Compound & Space group & Functional & Volume [Å³ per atom] \\
\hline
HfTiSe$_{2}$Te$_{2}$ & P2/m, No. 10 & r2SCAN+rVV10 & 27 \\